First-principles data

α-quartz germanium dioxide, Er substitutional on Ge; r2SCAN (remark: this charge state isn't settled); distance from the Er atom to its nearest neighbour, O (charge +3) 2.01 Å; displacement of the Er atom from the lattice site (charge +3) 2.24 Å; distance from the Er atom to its nearest neighbour, O (charge +2) 2.03 Å; displacement of the Er atom from the lattice site (charge +2) 1.92 Å; distance from the Er atom to its nearest neighbour, O (charge 0) 2.04 Å; displacement of the Er atom from the lattice site (charge 0) 0.44 Å
HfSiO4 (I4_1/amd), Er-for-Si substitution (ErSi); HSE06 (remark: this charge state isn't settled); distance from the Er atom to its nearest neighbour, O (charge +3) 1.99 Å; displacement of the Er atom from the lattice site (charge +3) 1.56 Å; distance from the Er atom to its nearest neighbour, O (charge +2) 2.01 Å; displacement of the Er atom from the lattice site (charge +2) 1.38 Å; distance from the Er atom to its nearest neighbour, O (charge +1) 1.99 Å; displacement of the Er atom from the lattice site (charge +1) 0.65 Å